We ran DFT (PBE) on a Cr substitutional on Ge in ZnGeO3 ilmenite (dopant: Cr, 12.5%) and found that its a is 5.045 Å, its unit cell dimension c is 14.06 Å, its mean dopant–neighbour distance over the 6 closest atoms is 1.938 Å and its relative change in mean atomic volume is -0.171 %.

When the (010) facet of ordered InP0.5As0.25Sb0.25 (Cm) (film thickness 10.7 Å) is calculated with DFT (PBEsol), the surface energy per unit area is 0.52 J/m2.